Calculated properties

HSE06 predicts that Br incorporated on the As sublattice in zinc-blende InAs (charge state +2) has an on-site force constant of Br (in any direction) of 2.0 eV/Å².